{"compound": "Fe₂PtNi", "space_group": "#65", "system": "(010) in-plane biaxial strain of -3%", "method": "EAM (force field)", "energy relative to the unstrained cell [meV/atom]": 8.875, "mean in-plane stress, positive in tension [GPa]": -4.438}
{"compound": "GaAlN₂", "space_group": "#8", "method": "r2SCAN", "hole mass (harmonic mean over directions) [m_e]": 0.661}
{"compound": "Al2AsBi", "space_group": "P3m1", "method": "PBE", "remark": "without LO-TO splitting", "highest zone-center phonon frequency [cm⁻¹]": 338}
{"compound": "Fe6GeAs", "space_group": "R-3m", "method": "PET-OMat-S (machine-learned potential)", "elastic constant C44 [GPa]": 57.95}
{"compound": "Bi₂InGaO₆", "space_group": "#187", "method": "PBEsol0", "computed smallest direct gap [eV]": 3.710}
{"compound": "GeBiSbTe4", "system": "sheet", "method": "r2SCAN", "remark": "doubtful", "ionization potential [eV]": 5.28}
{"compound": "FeTi2S2Se2", "space_group": "C2/m", "method": "PBEsol", "shortest distance from Se to its first shell of neighbours [Å]": 2.368, "longest distance from Se to its first shell of neighbours [Å]": 2.566}
{"compound": "AlBNSb", "space_group": "#8", "system": "-1.5% strain applied along the [010] axis", "method": "SevenNet-0 (machine-learned potential)", "volume [Å³ per atom]": 16.2}
{"compound": "Co₂NiSi₆", "space_group": "#164", "system": "(0001) plane strained biaxially by -3.6%, remaining dimensions unchanged", "method": "LDA", "density of states within about 0.2 eV of the Fermi level [states/eV per atom]": 0.229}
{"compound": "Sn4Ge3C", "space_group": "P-43m", "system": "at 4.5 GPa", "method": "GFN1-xTB (tight binding)", "volume [Å³ per atom]": 22.8}
{"compound": "Si₂GeO₆", "space_group": "#21", "system": "(010) in-plane biaxial strain of +2%", "method": "LDA", "energy relative to the unstrained cell [meV/atom]": 5.875, "mean in-plane stress, positive in tension [GPa]": 3.405}
{"compound": "BaSrHfPbO6", "space_group": "F-43m", "method": "PW91", "remark": "doubtful", "hole mass (harmonic mean over directions) [m_e]": 1.310}